1. TaNb6Sb(2 0 1) (space group Pm-3): r2SCAN meta-GGA work function Φ 4.2 eV
2. Ti3RhC2(10-10) (space group P63/mmc): r2SCAN meta-GGA work function Φ 4.2 eV
3. Pd3Se2 (space group R32), (10-14) surface: r2SCAN+rVV10 work function Φ 5.2 eV
4. EuZn2Sb2(10-11) (space group P-3m1): r2SCAN+rVV10 work function Φ 3.6 eV